Compound	Functional	d(P_ads–Ir_surf), shortest [Å]	Intra-adsorbate P–H bond length [Å]
PH* on Ir(111)	rev-vdW-DF2	2.26	1.43